We ran PBEsol ΔSCF on r2SCAN+rVV10 geometries on a surface W atom (bonded to 10 W, and to O and C of the adsorbate; level with the adsorbate-free surface's top heavy atom; one of 3 alike) beside the adsorbed product of the step Mo(CO)6 → Mo(CO)5* + CO* on bare W(110) (coverage 0.88 per nm²) (remark: its lab check passed, but had no case like this; the product may have lower forms) and found that its W 4f7/2 BE (vs. EF, one-point calibration to experiment) is 31.44 eV and its W 4f7/2 binding energy shift relative to the substrate peak is 0.05 eV.